Calculated properties

Within HSE06 at r2SCAN's lattice, $\mathrm{P_{Si}}$–$\mathrm{V_{Si}}$ in 4H-carborundum in P6$_3$mc (4H polytype, charge 0, Cs symmetry, atom: the defect's P, with 4 C as neighbours) (remark: the ground state's spin is unsure) is found to have a highest single-atom vibrational wavenumber with all other atoms frozen of 527 cm⁻¹.

$\mathrm{Zr_{Si}}$–$\mathrm{O_{i}}$ in alpha-quartz silicon(IV) oxide in P3$_2$21 (charge -1, C1 symmetry, atom: the defect's O, with 1 Si, 1 O and 1 Zr as neighbours) was studied in RPBE at r2SCAN's lattice, where its highest single-atom vibrational wavenumber with all other atoms frozen equals 532 cm⁻¹.

Within DFT-r2SCAN, Ge on Si's site next to interstitial C in diamond cubic Si in Fd-3m (charge -1, Cs symmetry, atom: the defect's C, with 3 Si as neighbours) is found to have a highest single-atom vibrational wavenumber with all other atoms frozen of 910 cm⁻¹, an Einstein wavenumber along the intermediate principal axis (all other atoms fixed) of 757 cm⁻¹ and an Einstein wavenumber along the softest principal axis (all other atoms fixed) of 210 cm⁻¹.